Simulation summary

Na2BaSiTe4 in I-42m by vdW-DF-C09 => theoretical smallest direct gap 1.028 eV
In$_5$Ga$_2$P$_5$As$_2$ in R3m, rhombohedral, under 3 GPa pressure by evGW0@r2SCAN => theoretical smallest direct gap 1.202 eV